{"formula": "monoclinic WMo10", "sg": "C2/m", "case": "(100) facet, 4.8 Å thick film", "xc": "r2SCAN", "work function φ [eV]": 4.2}
{"formula": "monoclinic TaW2S4Se2", "sg": "Cm", "case": "atomically thin sheet, 2-layer stack", "xc": "r2SCAN", "remark": "doubtful", "work function φ [eV]": 5.5}
{"formula": "tetragonal FeIr2Ni", "sg": "I-4m2", "case": "(100) facet, 3.6 Å thick film", "xc": "r2SCAN", "work function φ [eV]": 4.9}
{"formula": "Ca2MgRh3", "sg": "P63/mmc", "case": "(10-10) surface, 14.2 Å film", "xc": "BLYP", "work function φ [eV]": 1.9}
{"formula": "trigonal Cu2SnP2", "sg": "P-3m1", "case": "(10-11) facet, 11.8 Å thick film", "xc": "SOGGA", "work function φ [eV]": 4.5}
{"formula": "Co3AlSi5", "sg": "C2/c", "case": "(110) surface, 9.7 Å film", "xc": "PBEsol", "work function φ [eV]": 4.8}
{"formula": "cubic Ir4InSe8", "sg": "F-43m", "case": "(001) facet, 10.6 Å thick film", "xc": "HSE06", "work function φ [eV]": 5.6}
{"formula": "Sc3RhCu2", "case": "(10-10) film, about 8 Å thick ({211} on the underlying cubic axes), with Ni for the outermost Cu", "xc": "PBEsol", "work function φ [eV]": 3.4}
{"formula": "tetragonal NbRh8", "sg": "I4/mmm", "case": "(110) facet, 11.4 Å thick film", "xc": "HSE06", "work function φ [eV]": 4.7}
{"formula": "Pd5CuGa6", "sg": "Cmmm", "case": "(010) surface, 13.0 Å film", "xc": "r2SCAN", "work function φ [eV]": 4.8}
{"formula": "tetragonal NbCu2", "sg": "I4/mmm", "case": "(110) facet, 9.6 Å thick film", "xc": "r2SCAN+SOC", "work function φ [eV]": 4.2}
{"formula": "TiPt2", "case": "slab model of the (010) surface, roughly 8 Å in thickness, outermost Pt sites occupied by Ag", "xc": "LDA", "remark": "doubtful", "work function φ [eV]": 4.5}
{"formula": "tetragonal RhCu2In", "sg": "I-4m2", "case": "(100) facet, 5.8 Å thick film", "xc": "HSE06", "remark": "doubtful", "work function φ [eV]": 4.4}
{"formula": "orthorhombic Ti2CrCN2", "sg": "Immm", "case": "(010) facet, 8.3 Å thick film", "xc": "HSE06", "work function φ [eV]": 3.8}
{"formula": "hexagonal CaAs", "sg": "P-62m", "case": "(10-10) facet, 18.0 Å thick film", "xc": "r2SCAN", "work function φ [eV]": 3.2}
{"formula": "Zr2VN2", "sg": "C2/m", "case": "(110) surface, 8.2 Å film", "xc": "LDA", "work function φ [eV]": 3.2}
{"formula": "tetragonal W2IrPt", "sg": "P4/mmm", "case": "(110) facet, 5.8 Å thick film", "xc": "r2SCAN+rVV10+SOC", "work function φ [eV]": 4.8}
{"formula": "tetragonal Zr4CoGa", "sg": "P4/mcc", "case": "(101) facet, 8.3 Å thick film", "xc": "r2SCAN+rVV10", "work function φ [eV]": 3.7}
{"formula": "tetragonal AuAg8", "sg": "I4/mmm", "case": "(110) facet, 18.2 Å thick film", "xc": "PBEsol", "work function φ [eV]": 4.4}
{"formula": "MgSc2Ir", "case": "slab model of the (110) surface, roughly 9 angstroms thick, using the ordered phase's crystallographic axes", "xc": "optB86b-vdW", "work function φ [eV]": 3.7}
{"formula": "tetragonal InAl5", "sg": "P4/mmm", "case": "(110) facet, 8.3 Å thick film", "xc": "LDA", "work function φ [eV]": 4.4}
{"formula": "monoclinic In8Sn3", "sg": "C2/m", "case": "(100) facet, 5.1 Å thick film", "xc": "PBEsol", "work function φ [eV]": 4.2}
{"formula": "trigonal Co2Ni7", "sg": "P-31m", "case": "(11-20) facet, 6.4 Å thick film", "xc": "PBEsol", "work function φ [eV]": 4.9}
{"formula": "orthorhombic YRuSi", "sg": "Pnma", "case": "(010) facet, 4.3 Å thick film", "xc": "BEEF-vdW", "work function φ [eV]": 3.4}
{"formula": "rhombohedral CaMgAu2", "sg": "R-3m", "case": "(11-20) facet, 9.3 Å thick film", "xc": "r2SCAN", "work function φ [eV]": 3.7}
{"formula": "hcp tin", "sg": "P63/mmc", "case": "(10-11) facet, 10.2 Å thick film", "lab value": "Sn (γ): work function 4.28 eV (photoelectric threshold)", "xc": "MS-PBEl", "work function φ [eV]": 4.1}
{"formula": "SrAu2Al2", "case": "slab model of the (100) surface, ≈9-Å-thick layer with the outermost Al substituted by Ge, indices in the ordered crystal's lattice basis", "xc": "HISS+SOC", "work function φ [eV]": 4.1}
{"formula": "orthorhombic ScTi2N3", "sg": "Immm", "case": "(010) facet, 4.3 Å thick film", "xc": "r2SCAN", "work function φ [eV]": 2.2}
{"formula": "AlB2-type yttrium diboride", "sg": "P6/mmm", "case": "(10-11) facet, 15.9 Å thick film", "xc": "LDA", "work function φ [eV]": 3.5}
{"formula": "RhAuIn4", "case": "(101) film, about 7 Å thick ({111} on the underlying cubic axes), with Tl for the outermost In", "xc": "HISS+SOC", "remark": "doubtful", "work function φ [eV]": 4.1}
{"formula": "ScPdGa", "sg": "Pnma", "case": "(001) surface, 15.0 Å film", "xc": "LDA", "work function φ [eV]": 4.7}
{"formula": "rhombohedral yttrium monoxide", "sg": "R-3m", "case": "(11-20) facet, 10.7 Å thick film", "xc": "PBEsol", "work function φ [eV]": 2.7}